With r²SCAN+rVV10, we obtain for tetragonal CsMg4Sb3 (P4/mmm) a volume per atom of 32 Å³ per atom.
Calculations on tetragonal HfO8Pb3 (P-42_1m) with r²SCAN yield a volume per atom of 14 Å³ per atom.
With r²SCAN+rVV10, we obtain for trigonal CsHfN4Re (P-3) a volume per atom of 20 Å³ per atom.
Calculations on Ca7Ag16PtTe16 (C2/m) with HSEsol yield a volume per atom of 26 Å³ per atom.